First-principles data

formula & space group & case & method & remark & surface energy [J/m²] \\
\hline
Al₅TaTi₄ & P2/m & (110) slab, 5.2 Å film & r2SCAN meta-GGA & - & 2.2 \\
ZrTa2Ir2Ga2 & R-3m & (10-11) surface, 11.1 Å film & OFR2 & doubtful: it includes the strain energy of another functional's geometry & 2.3 \\